DFT results

Compound & Symmetry & Case & Functional & Electron affinity [eV] \\
\hline
B2NP & Pmc21 & (110) surface, 12.5 Å film & SCAN & 4.09 \\